First-principles data

r2SCAN gives a N atom occupying an O lattice site adjacent to a vacant Ga site (N$_\text{O}$–Va$_\text{Ga}$) in monoclinic Ga$_2$O$_3$ (charge +4, at a 4-fold site of Ga and a 4-fold site of O, C1 but nearly Cs symmetry, local vibrational mode: the 2nd highest of 3) (remark: its lab check passed, but had no case like this) a harmonic wavenumber of 1343 cm-1 and a harmonic wavenumber (¹⁵N in place of ¹⁴N at the defect's N) of 1309 cm-1.
r²SCAN+rVV10 gives a top Hf atom (originally bonded to 4 O and 3 Cl) carrying 1 C2H5 (the surface has 1 Cl fewer) on surface-chlorinated monoclinic HfO$_2$($\bar{1}$11) (Cl coverage: 9.2 atoms/nm²) (1.31 nm² surface cell) (remark: includes the strain of a crowded layer) a Bader charge of the Hf atom of 2.42 e, a total Bader charge of the ligands of -0.44 e, an outward displacement of the Hf atom of 2.56 Å, a length of the Hf atom's shortest bond to the surface of 2.08 Å and a number of the Hf atom's remaining bonds to the surface of 4.
transition-state theory on optB88-vdW//r²SCAN+rVV10 predicts that MoO2Cl2 adsorbed on a full inhibitor layer of butylphosphonic acid (bound by BuPO3H2 → PC4H10O3* + ½ H2; 5.9 per nm²), less one molecule per cell, on bare Mo(110) (1.54 nm² cell, gas at 10 Pa) (remark: not checked against measurements; the adsorbed precursor has a lower state, perhaps behind a barrier; the adsorbed precursor is ionized, so this holds only at about one per cell; the reference layer relaxed to a lower form; with estimated vibrations) has a log10 of the equilibrium fractional coverage by the intact molecule, ignoring reactions (400 °C) of -4.5.
r2SCAN predicts that an ordered alloy with Be on 1 of 8 Ga sites in GaN [P63mc] (wurtzite structure, neutral Ga7BeN8 cell of symmetry P3m1, in tension along [0001], other stresses relaxed) has a transverse strain (along [2-1-10], at 9.7% tensile strain) of -1.4 %, a transverse strain (along [2-1-10], at 10% tensile strain) of -1.1 % and a transverse strain (along [2-1-10], at 12.5% tensile strain) of -1.1 %.